| compound | system | theory | remark | Bader charge of Ga (ground state) [e] | Bader charge of Ga (with the core hole, counting its charge) [e] |
|---|---|---|---|---|---|
| bare (010) β-Ga2O3 | surface Ga atom (bonded to 3 O, and to Cl of the adsorbate; 0.1 Å above the adsorbate-free surface's top heavy atom; Ga-O 1.82 to 1.91 Å, Ga-adsorbate Cl 2.22 Å) beside reacted HfCl4 (split into Cl3Hf (on Ga and O) and Cl (on Ga)), θ = 0.73 nm⁻² | r2SCAN on r2SCAN+rVV10 geometries | the surface is metastable, as it has a lower form; other products may be lower | 1.80 | 2.14 |